Calculated properties

* a free-standing (100) film of 10 cation layers cut from α-PbO2-type (Pbcn) TiO2, indexed on a 4.5 × 5.5 × 4.9 Å cell, bare: r²SCAN+rVV10 (remark: not checked against measurements) longitudinal surface stress along the 4.88 Å edge of the surface cell (negative if compressive) -5.82 N/m, surface stress ⊥ 4.88 Å cell edge (+ tensile, − compressive) -1.28 N/m, surface shear stress magnitude along the 4.88 Å cell vector 0.00 N/m
* amorphous InGaZnO4, O atom (bonded to 1 In, 1 Ga and 1 Zn; to 1 In, 1 Ga and 2 Zn without the defect; 3.66 Å from the defect) at an O vacancy (charge +2; the missing O was bonded to 1 Ga and 2 Zn; nearest metals Zn at 1.9 Å, Ga at 2.1 Å, Zn at 2.6 Å, Zn at 2.8 Å and Zn at 3.3 Å): LAK on r²SCAN geometries (remark: such values missed their lab check; a learned potential made the glass) ¹⁷O quadrupolar coupling constant C_Q 3.41 MHz
* 4H-SiC(0001), with one OH on each top Si atom, etch step (*C)3Si(OH) + HCl(g) → (*C)3SiCl + H2O(g) (HCl replacing OH), 0.98 nm² cell: HSE06-D3(BJ)//r²SCAN+rVV10 with a ωB97M-V cluster correction (remark: r2SCAN+rVV10 missed its lab check on barriers; on the hexagonally stacked one of this polytype's two terraces; the saddle may be that of another motion) activation energy Ea with respect to the adsorbed reactant state 2.74 eV, ΔETS vs. isolated reactants 2.47 eV, energy barrier for the back reaction from the adsorbed product complex 2.53 eV
* Al3Lu (Pm-3m, cubic), missing aluminum atom (VAl): RPBE + defect scattering theory (remark: not checked against measurements) Δρ0/c in the dilute limit 11.4 μΩ cm per at.%
* a-InGaZnO (In:Ga:Zn = 3:1:2), O atom (of a hydroxyl; neighbours Zn at 1.97 Å (which has 5 O), In at 2.31 Å (5 O), In at 2.34 Å (5 O); H at 0.998 Å; 1.0 Å from the defect) at interstitial H (charge +1; as a hydroxyl; nearest metals Zn at 2.3 Å, Zn at 2.3 Å, In at 2.6 Å, In at 2.9 Å and In at 3.0 Å): LAK with a full core hole on r²SCAN geometries (remark: such values missed their lab check; a learned potential made the glass) O K-edge XANES onset shift (same atom, with defect minus without) 1.79 eV, O K-edge XAS centroid shift vs. the same atom in the defect-free structure 1.09 eV
* Ti2N (P4_2/mnm, tetragonal), interstitial molybdenum diffusion: optB86b-vdW on r²SCAN geometries (remark: not checked against measurements; a lower, disordered structure isn't counted) energy barrier for migration parallel to [001] 0.36 eV, activation energy for migration in three dimensions 0.57 eV, dissolution energy of Mo at the rate-limiting saddle point (reference: bulk molybdenum) 6.02 eV
* *CH3CHCHC → *CH3CCHC + *H over Rh(111): harmonic transition-state theory on rev-vdW-DF2 (remark: this method missed its lab check on barriers) log10 k_fwd (s⁻¹) at 200 °C 8.6, log10 k_fwd (s⁻¹) at 300 °C 9.4, log10 k_fwd (s⁻¹) at 400 °C 10.0, log₁₀(k_−1/s⁻¹), reverse step, per site with θ = 1 for each reacting adsorbate, T = 300 °C 8.1
* α-cristobalite SiO2(101) with 4.9 single silanols per nm², reaction O-WF5* + H2O + H2O → O-WF4(OH)* + HF + H2O (co-reactant's ligand exchange; following O-H* + WF6 → O-WF5* + HF; the grafted W is bonded to one O of the surface), 1.63 nm² cell: rev-vdW-DF2//r²SCAN+rVV10 (remark: r2SCAN+rVV10 missed its lab check on barriers) energy barrier measured from the adsorbed state 0.88 eV, energy of the transition state above the separated reactants -0.44 eV, reverse barrier height with respect to the products in their adsorbed state 0.87 eV, energetic span of the reaction path, desorption included (largest rise from any state to a later one) 1.38 eV
* an isolated pair of neutral Fe and Pt atoms, lowest electronic state found: scalar-relativistic r²SCAN energy difference ΔE between the second-lowest and lowest electronic configurations found at a separation of 0.9 Å 0.74 eV, energy difference ΔE between the second-lowest and lowest electronic configurations found at a separation of 1 Å 0.44 eV, energy difference ΔE between the second-lowest and lowest electronic configurations found at a separation of 1.1 Å 0.08 eV, energy difference ΔE between the second-lowest and lowest electronic configurations found at a separation of 1.2 Å 0.26 eV, energy difference ΔE between the second-lowest and lowest electronic configurations found at a separation of 1.3 Å 0.37 eV, energy difference ΔE between the second-lowest and lowest electronic configurations found at a separation of 1.4 Å 0.40 eV
* reaction SnCl2(py)(g) + e⁻ → SnCl(py)(g) + Cl⁻(g), py: pyridine: ωB97M-V//ωB97X-D3(BJ) (remark: not checked against measurements) thermochemical onset at 0 K 0.54 eV
* H2Se on H-terminated Si(111), all top-layer Si dangling bonds capped by H, not dissociated, surface concentration 0.87E14 cm-2: r²SCAN+rVV10 q_ads (Bader, net) 0.00 e, vacuum-level change caused by the adsorbate 0.18 eV
* TaO(OH)3(H2O)2 + C2H6O2 = Ta(C2H4O2)(OH)3(H2O) + 2 H2O (aqueous), ligand, in any protonation state: ethylene glycol: DLPNO-CCSD(T)/CBS//B3LYP-D4 plus ωB97M-V/SMD solvation with no outer waters (remark: not checked against measurements, and ωB97M-V/SMD's mean absolute error on binding constants is 8.1 log units) decimal logarithm of the equilibrium constant K at 25 °C 1.8
* C2H2 adsorbed on Al-terminated γ-TiAl(110): detailed balance with unit sticking on optB88-vdW//rev-vdW-DF2 (remark: the same calculation in rev-vdW-DF2 missed its lab check on binding energies) log10 of the desorption rate constant in s⁻¹ at 200 °C -10.3, log10 of the desorption rate constant in s⁻¹ at 300 °C -5.6, log10 of the desorption rate constant in s⁻¹ at 400 °C -2.2
* isolated system of one neutral helium atom and one neutral oxygen atom, lowest state found, referenced to the free atoms: scalar-relativistic Hartree-Fock (remark: not checked against measurements) interatomic potential at 0.25 Å 277.0 eV, interatomic potential at 0.3 Å 180.2 eV, interatomic potential at 0.35 Å 119.6 eV, interatomic potential at 0.4 Å 80.55 eV, interatomic potential at 0.45 Å 54.97 eV, interatomic potential at 0.5 Å 38.00 eV
* WOCl4 adsorbed on the Ir(111)(2×2)-O surface with O in fcc hollows at 1/4 ML, not dissociated, surface concentration 0.98E14 cm-2: r²SCAN+rVV10 (remark: partly dissociated, with a bond stretched by over 18%; at best metastable, as a reacted form is lower in r2SCAN+rVV10; a bond of the surface opens) q_ads (Bader, net) 0.04 e, ΔΦ_ads 0.66 eV
* monoclinic HfO2, interstitial molybdenum atom (Mo_i), charge -1, spin 1/2, about C1 symmetry, nucleus: Hf with 7 O at 2.03 to 2.26 Å, 3.59 Å from the atom with the most spin: r²SCAN on HSE06 geometries N↑ − N↓ in the atom's Voronoi cell 0.005 electrons
* gaseous ScH(N(CH3)2)2: ωB97X-D3(BJ) dipole moment μ 1.93 D
* polar o-ZrO2 with 6.25% of the cations replaced by Ga and 1.56% of the O sites left vacant as compensation, coherently strained (001) film, 0% biaxial, disorder represented by one Zr30Ga2O63 quasirandom cell, single ferroelectric domain, 1-axis long, 3-axis parallel to the fluorite-referenced polarization: DFT (PBEsol) (remark: not checked against measurements) stress-form piezoelectric constant (e33) -1.20 C m⁻², stress-form piezoelectric constant (e31) -1.06 C m⁻², stress-form piezoelectric constant (e32) -1.81 C m⁻², stress-form piezoelectric constant (e15) -0.20 C m⁻², stress-form piezoelectric constant (e24) 1.02 C m⁻²
* CHNH2(ads) → CNH2(ads) + H(ads) on Si-terminated Mo3Si(110): RPBE//rev-vdW-DF2 (remark: not checked against measurements) reaction energy with each species adsorbed separately 0.67 eV
* amorphous Al2O3 with 7.2 OH per nm², reaction O-H* + RuCpEt(CO)2 → O-Ru(C5H5)(CO)2* + C2H6 (RuCpEt(CO)2 = dicarbonyl(cyclopentadienyl)(ethyl)ruthenium), 1.11 nm² cell, gas at 10 Pa: transition-state theory on ωB97M-V//r²SCAN+rVV10 (remark: r2SCAN+rVV10 missed its lab check on sticking probabilities; includes a surface proton's move; one patch of a glass that a learned potential made; the saddle may be that of another motion; the slab has a lower form; with estimated vibrations) log10 of the rate constant from the adsorbed state in s⁻¹ at 250 °C -3.0
* the gas-phase dissociative ionization e⁻ + BCl2(NMe3) → BCl(NMe3)⁺ + Cl + 2 e⁻: r²SCAN-D4//ωB97X-D3(BJ) (remark: not checked against measurements) thermochemical onset at 0 K 10.40 eV
* reaction Al(C2H5)(dmap)* → Al(C2H5)* + dmap* on Al/Ni-terminated NiAl(110), dmap: 1-dimethylamino-2-propoxide: harmonic transition-state theory on RPBE//rev-vdW-DF2 (remark: DFT didn't follow the whole path) log10 k_fwd (s⁻¹) at 200 °C -0.3, log10 k_fwd (s⁻¹) at 300 °C 2.0, log10 k_fwd (s⁻¹) at 400 °C 3.7, log₁₀(k_−1/s⁻¹), reverse step, per site with θ = 1 for each reacting adsorbate, T = 300 °C 8.5
* the gas-phase dissociation PdCp(OH) → PdCp + OH: B2GP-PLYP-D3(BJ)//ωB97X-D3(BJ) (remark: not checked against measurements; a ground state's spin is unsure; a structure keeps a stray imaginary mode) BDE(0 K) 2.70 eV
* gas-phase dissociative ionization e⁻ + ZnMe(StBu) → Zn(StBu) + CH3⁺ + 2 e⁻: r²SCAN-D4//ωB97X-D3(BJ) (remark: not checked against measurements) thermochemical onset at 0 K 13.05 eV
* tetragonal (P42/nmc) HfO2 with Er on 6.25% of the cation sites and compensating vacancies on 1.56% of the O sites, clamped to the polar phase's (111) plane at +2% biaxial strain, in its own lowest orientation, one quasi-random Hf30Er2O63 cell: r²SCAN+rVV10 (remark: not checked against measurements; the tetragonal cell is distorted, and is tetragonal only on average) direction-averaged optical permittivity 4.66
* splitting of the silicon–hydrogen bond of Si(GeH3)F2–H (a cluster mimicking SiGe) by the OH⁻ anion in water, extra explicit waters: 3, etchant: 1 M, mechanism: associative, path: alternative to the lowest found: PBE0-D3(BJ)/SMD//B3LYP-D4 (remark: this method missed its lab check; rough, as a constrained structure stands in for a saddle) Gibbs free energy of activation ΔG‡ at 25 °C for the greatest climb from the reactants or any previously reached minimum 72.7 kJ mol⁻¹
* reaction CBr2I2(g) + e⁻ → CBrI2⁺(g) + Br⁻(g) + e⁻: r²SCAN-D4//ωB97X-D3(BJ) (remark: not checked against measurements) thermochemical onset at 0 K 6.23 eV
* bare (001) surface of C54-TiSi2, O atom (bonded to H and C, and to Ti of the surface) of intact adsorbed acetic acid, θ = 0.64 nm⁻²: r²SCAN ΔSCF on r²SCAN+rVV10 geometries (remark: not checked against measurements; the thin slab distorts; the surface is metastable, as it has a lower form) oxygen 1s binding energy plus the work function of the adsorbate-free surface, relative to the 1s binding energy of oxygen bonded to hydrogen and carbon in AcOH vapor -2.47 eV, initial-state part of the O 1s shift (relative to O bonded to H and C in gaseous AcOH, after adding the adsorbate-free surface's work function) 0.56 eV, final-state (screening) part of the O 1s shift (relative to O bonded to H and C in gaseous AcOH, after adding the adsorbate-free surface's work function) -3.03 eV
* gas-phase dissociative ionization e⁻ + GeH2(NHMe2) → GeH2 + HNMe2⁺ + 2 e⁻: B2GP-PLYP-D3(BJ)//ωB97X-D3(BJ) (remark: not checked against measurements) thermochemical onset at 0 K 9.42 eV
* CH3CH2CH3 adsorbed on HfN(100) exposing both Hf and N atoms: r²SCAN+rVV10//rev-vdW-DF2 (remark: the same calculation in rev-vdW-DF2 missed its lab check; the program warned about an electronic state) adsorption energy (negative values indicate binding) -0.55 eV, formation energy with CH4(g) and H2(g) as reference states 0.96 eV
* Al_Ti in the TiN(001)/m-HfO2(010)/TiN(001) stack with 3.7 excess O per nm², interface 1, first electrode layer from the oxide, 5 nitrogen and 1 oxygen neighbours, N = 9.4×10¹³ cm⁻²: HSE06 hybrid DFT (remark: one site in one model; only its sign was checked against measurements) ΔΦe, positive for increasing effective work function 0.00 eV
* a-Hf2Si2O5N2, reaction Hf-N + HF → Hf-F + H-N of one molecule with one Hf-N bond, attack on Hf bonded to 3 O and 4 N, cleaving one 2.21 Å bond to N that carries 2 Si and 2 Hf, at 94°, 94° and 142° to that bond, site chosen for low TS energy: r²SCAN+rVV10 (remark: a learned potential made the glass; the molecule splits at another bond first; the attacked bond doesn't fully break) computed supercell band gap at Γ in the product state 3.02 eV